DFT results

triclinic CaMn<sub>4</sub>Si<sub>5</sub>O<sub>15</sub>(01-1) surface in P-1, half a layer of O termination above Mn (out of MnO), O (out of MnO), half a layer of O and Si by r²SCAN+U → surface energy γ 0.68 J m-2
hexagonal CaHgPb(10-10) surface in P6<sub>3</sub>/mmc, half a layer of Ca termination above HgPb by r2SCAN meta-GGA → surface energy γ 0.46 J m-2
Bi2WO6 in Aea2, (100) surface, ending in half a plane of O over O by r2SCAN meta-GGA → surface energy γ 0.78 J m-2
Ruddlesden-Popper Sr<sub>2</sub>TiO<sub>4</sub>(001) surface in I4/mmm, O termination above Sr by r2SCAN meta-GGA → surface energy γ 0.76 J m-2
hexagonal DyCuGe(10-10) surface in P6<sub>3</sub>mc, CuGe termination above 2 Dy by r2SCAN meta-GGA → surface energy γ 1.83 J m-2
monoclinic Y<sub>2</sub>Mo<sub>4</sub>O<sub>15</sub>(010) surface in P2<sub>1</sub>/c, O termination above O, O, Mo, O and O by r2SCAN meta-GGA → surface energy γ 0.56 J m-2
monoclinic AgGaSeS(010) surface in Cc, AgSe termination above Ga by r2SCAN meta-GGA → surface energy γ 0.39 J m-2
monoclinic Zr<sub>5</sub>Mo(20-1) surface in C2/m, half a layer of Zr termination above Zr and Zr by r2SCAN meta-GGA → surface energy γ 1.76 J m-2
monoclinic Ba<sub>4</sub>Mg(CN<sub>2</sub>)<sub>4</sub>F<sub>2</sub>(001) surface in P2<sub>1</sub>/c, BaN<sub>2</sub> termination above C by r2SCAN meta-GGA → surface energy γ 0.77 J m-2
hexagonal Y<sub>4</sub>AlN<sub>3</sub>(10-12) surface in P6<sub>3</sub>/mmc, half a layer of Y termination above N, Al, half a layer of Y, YN, half a layer of Y, Y, 2 N, N, Al, Y, half a layer of Y and YN by r2SCAN meta-GGA → surface energy γ 1.44 J m-2
monoclinic MgGa<sub>2</sub>F<sub>6</sub>(010) surface in C2/c, 2 F termination above 2 F and Mg by r2SCAN meta-GGA → surface energy γ 0.27 J m-2
orthorhombic CuSbSe(001) surface in Pnma, SbSe termination above Cu by r2SCAN meta-GGA → surface energy γ 0.47 J m-2
monoclinic Pb<sub>2</sub>Ti<sub>3</sub>O<sub>8</sub>(100) surface in C2/m, Pb termination above O by r²SCAN+rVV10 → surface energy γ 0.29 J m-2
cubic SnV<sub>4</sub>S<sub>8</sub>(210) surface in F-43m, S termination above S (out of 3 S), V, 2 S (out of 3 S), V and Sn by r2SCAN meta-GGA → surface energy γ 0.43 J m-2
orthorhombic HgBeS<sub>2</sub>(100) surface in Pna2<sub>1</sub>, S termination above Hg by r2SCAN meta-GGA → surface energy γ 0.36 J m-2
MnP-type PdGe(101) surface, Ge termination above Ge and 2 Pd by r2SCAN meta-GGA → surface energy γ 1.20 J m-2